With PBEsol+U+V (U and V by linear response), we obtain for BaFe(SO4)2 (space group R-3) a PBEsol+U+V max. site moment of 3.52 μ_B.
Calculations on monoclinic CuF4Mn (space group C2/m) (element: Mn) with PBEsol+U+V (U and V by linear response) yield a PBEsol+U+V max. site moment of 4.14 μ_B.
Calculations on orthorhombic Ca2CrO6V (space group Ima2) (element: Cr) with PBEsol+U+V (U and V by linear response) yield a PBEsol+U+V max. site moment of 2.39 μ_B.
Calculations on calcite-type BO3V (element: V) with PBEsol+U+V (U and V by linear response) yield a PBEsol+U+V max. site moment of 1.61 μ_B.
With PBEsol+U+V (U and V by linear response), we obtain for LiVO2 (space group P63mc) (element: V) a PBEsol+U+V max. site moment of 1.50 μ_B.
With PBEsol+U+V (U and V by linear response), we obtain for tetragonal Mn2O5S (space group I4_1/amd) (element: Mn) a PBEsol+U+V max. site moment of 4.15 μ_B.
With PBEsol+U+V (U and V by linear response), we obtain for tetragonal Cl6MnNiRb2 (space group P4/mmm) (element: Ni) a PBEsol+U+V max. site moment of 4.43 μ_B.
With PBEsol+U+V (U and V by linear response), we obtain for kutnohorite C2CaMnO6 a PBEsol+U+V max. site moment of 4.30 μ_B.
With PBEsol+U+V (U and V by linear response), we obtain for FeS2O6F2 (space group C2) a PBEsol+U+V max. site moment of 3.50 μ_B.
With PBEsol+U+V (U and V by linear response), we obtain for alpha-Fe2O3 (element: Fe) a PBEsol+U+V max. site moment of 3.83 μ_B.
Calculations on Ra2MnCl6 (space group R-3) (element: Mn) with PBEsol+U+V (U and V by linear response) yield a PBEsol+U+V max. site moment of 4.46 μ_B.
Calculations on orthorhombic FeO3Zn2 (space group Cmc2_1) (element: Fe) with PBEsol+U+V (U and V by linear response) yield a PBEsol+U+V max. site moment of 3.30 μ_B.